First-principles data

Compound & Space group & Functional & Average volume per atom [Å³ per atom] \\
\hline
TiZrCa$_2$O$_6$ & P4/mmm & MACE-MPA-0 (machine-learned potential) & 13 \\